formula; space group; theory; remark; ΔH_mix relative to TiP2O6F2 (P-3m1) and TiAs2O6F2 (P-3m1) [meV per atom]
TiAsPO6F2; #156; HISS; doubtful: it includes the strain energy of another functional's geometry; 7.232